Computed values

* Nb2Co2SnPb (P-4m2): PBEsol E_mix (ref. NbCoSn and NbCoPb, both F-43m) 1.059 meV/atom